r2SCAN predicts that Na2BO2(OH) (Pnma) has a compression modulus of 53 GPa. r2SCAN gives Zr5Pb3As (P63/mcm) an average volume per atom of 22 Å³ per atom. r2SCAN gives Mg2Ag6Ga (P42/mnm) a formation energy of -0.1 eV per atom. r2SCAN+U+rVV10 predicts that Rb2AgCuBr4Cl2 (I4/mmm) has a modulus of the bromine nuclear quadrupole coupling e²Qq/h of 345 MHz, a highest zero-field quadrupole resonance frequency of the Br nuclei of 173 MHz, a Cl-site Vzz of 18.7 ×10²¹ V/m², an electric field gradient asymmetry η at the chlorine nucleus of 0.00, a modulus of the chlorine nuclear quadrupole coupling e²Qq/h of 37.0 MHz and a highest zero-field quadrupole resonance frequency of the Cl nuclei of 18.5 MHz. r2SCAN gives LiBi3O4At2 (Amm2) an average volume per atom of 22 Å³ per atom. r2SCAN+rVV10 gives Tl2SeI2Br4 (I4/m) a minimum Se–Br interatomic distance of 2.58 angstrom, a minimum Se–I interatomic distance of 2.81 angstrom and a minimum Tl–Br interatomic distance of 3.47 angstrom. r2SCAN gives BaIr4Si4 (I4/m) a real dielectric function ε1(633 nm) of 5.6 and an ε2 at 633 nm of 18. r2SCAN predicts that Cs4U3Mo3O20 (P1) has a r2SCAN-calculated gap in the absence of spin-orbit effects of 2.43 eV. r2SCAN+rVV10 predicts that Li2CaPbBr6 (R3) has a splitting of the top two valence bands of 0.48 eV. r2SCAN+U gives SrLaMnFeO6 (Pmma) an energy separation to the next valence band of the same spin of 0.04 eV. r2SCAN gives Cu2PdSn (P4/mmm) an electronic density of states N(EF) with SO coupling of 0.35 per eV per atom. r2SCAN predicts that Sr6Au5As (Immm) has an average volume per atom of 28 Å³ per atom. r2SCAN+rVV10 predicts that KCu2AsBr6 (R-3) has a K 3p orbital occupancy per atom of 6.0, an occupied K 3p band center relative to the valence band maximum of -13.34 eV, a Cu 3d orbital occupancy per atom of 9.8, an occupied Cu 3d band center relative to the valence band maximum of -0.77 eV, an As 4s orbital occupancy per atom of 2.0 and an occupied As 4s band center relative to the valence band maximum of -10.38 eV. r2SCAN gives Y3RhSe2 (Immm) an average volume per atom of 24 Å³ per atom. r2SCAN+rVV10 gives Au3Ge2Bi2 (C2/m) an Au 5d orbital occupancy per atom of 9.6, an occupied Au 5d band center relative to the Fermi level of -5.21 eV, a Ge 4s orbital occupancy per atom of 1.7, an occupied Ge 4s band center relative to the Fermi level of -8.33 eV, a Ge 4p orbital occupancy per atom of 2.7 and an occupied Ge 4p band center relative to the Fermi level of -3.76 eV. r2SCAN+rVV10 gives Sr2GaSbP (P21/m) (remark: metallic, and in good metals electrons carry most of the heat) a Pugh's ductility index (B/G) of 2.05, a compressional wave velocity of 3.65 km/s, a shear sound velocity of 1.99 km/s, an average speed of sound of 2.22 km/s, a TD of 213 K and a κ_min of 0.44 W/m-K. r2SCAN predicts that YPbH (P-6m2) has a real dielectric function ε1(633 nm) of 9.7 and an ε2 at 633 nm of 15. r2SCAN predicts that Rh5Pd (Cmmm) has an unscreened Drude plasma frequency ħω_p of 7.36 eV, a smallest principal Drude plasma energy ħω_p of 6.78 eV, a lowest bulk plasmon energy of 8.81 eV, a quasi-static Q_LSPR (−ε1/ε2) at 633 nm of 1.2, a solar absorptance at zero transmittance of 16 % and a luminous transmittance T_lum for a 10 nm thin film of 11 %. r2SCAN predicts that LiNbPt6 (P4/mmm) has an average net Bader charge per Li atom of 0.87 e, an average net Bader charge per Nb atom of 1.76 e and an average net Bader charge per Pt atom of -0.44 e. r2SCAN gives CrRhAs2 (Pmc21) an As 4p orbital occupancy per atom of 3.5 and an occupied As 4p band center relative to the Fermi level of -4.26 eV. r2SCAN predicts that Nb2Ni3Si (R-3m) has a volume dependence of the magnetic moment, ∂ln m/∂ln V of 1.20 and an incompressibility K of 223 GPa. r2SCAN predicts that Zn2Pt3O8 (C2/m) has a Zn-site Vzz of 1.39 ×10²¹ V/m², an electric field gradient asymmetry η at the zinc nucleus of 0.17, a modulus of the zinc nuclear quadrupole coupling e²Qq/h of 4.11 MHz and a highest zero-field quadrupole resonance frequency of the Zn nuclei of 1.23 MHz. r2SCAN+rVV10 predicts that Fr4PtO4 (I4/m) has a maximum ρλ over the transport axes of 468 ×10⁻¹⁶ Ω m² and a transport spin polarization of -100 %. r2SCAN gives TaCrSi2 (Pbam) an average volume per atom of 14 Å³ per atom.